Task: estimate the r2SCAN result for Y2BiInO7 (P-1).
Answer: net magnetic moment 0.00 μB/atom

Q: What does rev-vdW-DF2 give for ScO(NO3) (Cmme)?
A: The net magnetic moment is 0.00 μB/atom.

Task: estimate the r2SCAN result for K2Ir2PtGe3 (Cmcm).
Answer: net magnetic moment 0.00 μB/atom

Q: What does r²SCAN+rVV10 give for TaHSe2 (R3m, rhombohedral)?
A: The net magnetic moment is 0.00 μB/atom.

Task: estimate the r2SCAN result for Zr6RuSb2 (I4/mmm).
Answer: net magnetic moment 0.00 μB/atom

Q: What does r2SCAN give for monoclinic InGaO3 (C2/m)?
A: The net magnetic moment is 0.00 μB/atom.

Task: estimate the PBEsol result for Y3OsC (Cmcm, orthorhombic).
Answer: net magnetic moment 0.00 μB/atom

Q: What does r2SCAN give for Fe3Co8Si5 (Pm-3m, cubic)?
A: The net magnetic moment is 1.25 μB/atom.

Q: What does r2SCAN give for aluminium (P-3m1, trigonal)?
A: The net magnetic moment is 0.00 μB/atom.

Task: estimate the r2SCAN result for Cu6TaO8 (I422).
Answer: net magnetic moment 0.00 μB/atom

Q: What does r2SCAN give for GdSiS3 (R-3, rhombohedral) (remark: the magnetic order is undecided)?
A: The net magnetic moment is 1.40 μB/atom.

Q: What does r2SCAN give for RbCa2Mo2ReO12 (P2/c, monoclinic)?
A: The net magnetic moment is 0.00 μB/atom.

Q: What does r²SCAN+rVV10 give for K2Ba9Sn3O4 (Cmmm, orthorhombic)?
A: The net magnetic moment is 0.00 μB/atom.

Task: estimate the r2SCAN result for NaAl7O2N6 (P2/m, monoclinic).
Answer: net magnetic moment 0.00 μB/atom

Q: What does r2SCAN give for Ba2Y2Ni4Ir3 (C2/m, monoclinic)?
A: The net magnetic moment is 0.00 μB/atom.

Q: What does r²SCAN+rVV10 give for CuSn2As3 (Cc, monoclinic)?
A: The net magnetic moment is 0.00 μB/atom.